Simulation summary

| Compound | Case | Method | Result |
|---|---|---|---|
| gaseous SiCl2(OMe) | name: dichloro(methoxo)silicon | ωB97M-V//ωB97X-D3(BJ) | positive-ion energy change on relaxing from the neutral's geometry -1.40 eV; anion relaxation energy (E_relaxed − E_neutral geometry) -1.17 eV |
| gaseous OsF | name: osmium monofluoride | ωB97M-V//ωB97X-D3(BJ) | positive-ion energy change on relaxing from the neutral's geometry -0.02 eV; anion relaxation energy (E_relaxed − E_neutral geometry) -0.28 eV |
| gaseous MoCl2(NCMe)2 | name: bis(acetonitrile)dichloromolybdenum | ωB97M-V//ωB97X-D3(BJ) | positive-ion energy change on relaxing from the neutral's geometry -0.50 eV |
| gaseous Ru(MeCp)(dmpd) | name: (2,4-dimethylpentadienyl)(methylcyclopentadienyl)ruthenium | ωB97M-V//ωB97X-D3(BJ) | positive-ion energy change on relaxing from the neutral's geometry -0.46 eV |
| gaseous WO(OH) | name: hydroxooxotungsten | ωB97M-V//ωB97X-D3(BJ) | positive-ion energy change on relaxing from the neutral's geometry -0.66 eV |
| gaseous ZrCl3(NSi2H6) | name: trichloro(disilylamido)zirconium | ωB97M-V//ωB97X-D3(BJ) | positive-ion energy change on relaxing from the neutral's geometry -0.73 eV; anion relaxation energy (E_relaxed − E_neutral geometry) -0.65 eV |
| gaseous AlMeBr | name: bromo(methyl)aluminium | ωB97M-V//ωB97X-D3(BJ) | positive-ion energy change on relaxing from the neutral's geometry -0.93 eV; anion relaxation energy (E_relaxed − E_neutral geometry) -0.41 eV |
| gaseous RuOCl4 | name: tetrachlorooxoruthenium | ωB97M-V//ωB97X-D3(BJ) | ΔE_relax (cation, neutral geometry → rearranged cation geometry) -0.76 eV; anion relaxation energy (E_relaxed − E_neutral geometry) -0.70 eV |